First-principles data

r2SCAN gives an O atom (bonded to 1 Ga and 2 Zn; 3.74 Å from the defect) at interstitial H (charge -1; as H on metal; nearest metals Zn at 1.7 Å, Zn at 1.8 Å, Zn at 3.5 Å, Ga at 3.6 Å and In at 3.7 Å) in low-density amorphous InGaZnO4 (5.24 g/cm³) (remark: such values missed their lab check; a learned potential made the glass; usually not the lowest form at this charge; includes a lasting rearrangement of the glass) a ¹⁷O quadrupole coupling constant (C_Q) of 4.48 MHz and an electric field gradient asymmetry parameter of 0.39.